Calculated properties

| formula | system | method | remark | result |
|---|---|---|---|---|
| transition state for the gas-phase protolysis reaction GeH4 + CH3OH → GeH3OCH3 + H2 | on the S = 0 spin surface | ωB97X-D3(BJ) | - | magnitude of the imaginary frequency 1313 cm-1; Ge-H distance (additional bond between the two reactants) 2.04 Å; Ge-H Mayer bond order (additional bond between the two reactants) 0.13; total Hirshfeld charge on the first reactant's atoms -0.04 e |
| the transition state of the gas-phase reaction SiCl(CH3)3 + SiF(OH)(OSiH3)2 → Si(CH3)3(OSiF(OSiH3)2) + HCl | singlet path; second reactant: a molecular model of a silanol beside a fluoride; surface modeled: silica | ωB97X-D3(BJ) | - | magnitude of the imaginary frequency 149 cm-1; total Hirshfeld charge on the first reactant's atoms -0.13 e |
| TS for the gas-phase reaction of HfI4 with Si(NH2)3 to give HfI3 and SiI(NH2)3 | doublet path; second reactant: a molecular model of a K centre, which is a threefold Si with an unpaired electron; surface modeled: silicon nitride | ωB97X-D3(BJ) | another of the model's groups binds in the highest saddle, which may lie too low | magnitude of the imaginary frequency 53 cm-1; Hf-N distance (additional bond between the two reactants) 2.37 Å; Hf-N Mayer bond order (additional bond between the two reactants) 0.40; Hf-Si distance (additional bond between the two reactants) 2.89 Å; Hf-Si Mayer bond order (additional bond between the two reactants) 0.42; total Hirshfeld charge on the first reactant's atoms -0.28 e |
| the transition state of the gas-phase abstraction Ru(acac)2(CO)2 + H → Ru(CH3C(O)CHC(CH2)O)(acac)(CO)2 + H2 | doublet path; acac: acetylacetonate | ωB97X-D3(BJ) | - | magnitude of the imaginary frequency 1488 cm-1; total Hirshfeld charge on the first reactant's atoms 0.01 e; net spin population on the first reactant's atoms 0.55 |
| activated complex of the gas-phase reaction in which Si2Cl6 silylates AlH(CH3)2 to yield Al(SiCl3)(CH3)2 and SiHCl3 | on the S = 0 spin surface | ωB97X-D3(BJ) | - | magnitude of the imaginary frequency 116 cm-1; Al-Si distance (additional bond between the two reactants) 2.84 Å; Al-Si Mayer bond order (additional bond between the two reactants) 0.20; Al-Cl distance (additional bond between the two reactants) 2.38 Å; Al-Cl Mayer bond order (additional bond between the two reactants) 0.52; total Hirshfeld charge on the first reactant's atoms 0.09 e |
| activated complex through which Zn(CH3)2 and SiH2Cl2 exchange ligands in the gas phase to form Zn(CH3)Cl and SiH2ClCH3 | on the S = 0 spin surface | ωB97X-D3(BJ) | - | magnitude of the imaginary frequency 206 cm-1; Zn-Si distance (additional bond between the two reactants) 2.67 Å; Zn-Si Mayer bond order (additional bond between the two reactants) 0.14; Zn-Cl distance (additional bond between the two reactants) 2.58 Å; Zn-Cl Mayer bond order (additional bond between the two reactants) 0.28; total Hirshfeld charge on the first reactant's atoms 0.11 e |
| activated complex of the gas-phase reaction in which SiHCl3 silylates AlCl3 to yield Al(SiCl3)Cl2 and HCl | on the S = 0 spin surface | ωB97X-D3(BJ) | - | magnitude of the imaginary frequency 766 cm-1; Al-H distance (additional bond between the two reactants) 1.87 Å; Al-H Mayer bond order (additional bond between the two reactants) 0.15; total Hirshfeld charge on the first reactant's atoms -0.02 e |
| the transition state of the gas-phase reaction MoOF4 + Si(CH3)(OSiH3)3 → Mo(OSi(OSiH3)3)(CH3)F4 | singlet path; second reactant: a molecular model of a methyl; surface modeled: a low-k organosilicate | ωB97X-D3(BJ) | - | magnitude of the imaginary frequency 260 cm-1; Mo-Si distance (additional bond between the two reactants) 2.90 Å; Mo-Si Mayer bond order (additional bond between the two reactants) 0.18; total Hirshfeld charge on the first reactant's atoms -0.04 e |
| saddle point for the gas-phase MoOF4 + SiH4 → Mo(SiH3)(OH)F4 addition | on the S = 0 spin surface | ωB97X-D3(BJ) | - | magnitude of the imaginary frequency 1424 cm-1; Mo-H distance (additional bond between the two reactants) 1.89 Å; Mo-H Mayer bond order (additional bond between the two reactants) 0.24; total Hirshfeld charge on the first reactant's atoms -0.17 e |
| transition state of the gas-phase reaction HfI4 + cyclo[NHSiH2NHSiH2] → Hf(cyclo[NSiH2NHSiH2])I3 + HI | singlet path; second reactant: a molecular model of a silazane ring of two Si; surface modeled: silicon nitride | ωB97X-D3(BJ) | - | magnitude of the imaginary frequency 272 cm-1; total Hirshfeld charge on the first reactant's atoms 0.03 e |
| transition state of the gas-phase abstraction Ru(PhEt)(chd) + OH → Ru(cyclo[C(CHCH3)CHCHCHCHCH])(chd) + H2O | doublet path; PhEt: ethylbenzene, chd: 1,3-cyclohexadiene | ωB97X-D3(BJ) | - | magnitude of the imaginary frequency 1516 cm-1; Ru-O distance (additional bond between the two reactants) 2.14 Å; Ru-O Mayer bond order (additional bond between the two reactants) 0.44; total Hirshfeld charge on the first reactant's atoms 0.15 e; net spin population on the first reactant's atoms 0.94 |
| the transition state of the gas-phase oxidative addition RhCp + NH3 → RhH(NH2)Cp | singlet path | ωB97X-D3(BJ) | - | magnitude of the imaginary frequency 1164 cm-1; total Hirshfeld charge on the first reactant's atoms 0.08 e |